Simulation summary

Within r2SCAN, cubic RbTcF6 (Fm-3m, cubic) is found to have a computed bandgap of 0.0 eV.

Within rVV10, orthorhombic silicon disulfide (Ibam, orthorhombic) ([100] axis strained uniaxially by +1.5%) (remark: doubtful: it relaxed to a cell whose proportions differ from the given one's by over 8%) is found to have a computed bandgap of 2.5 eV.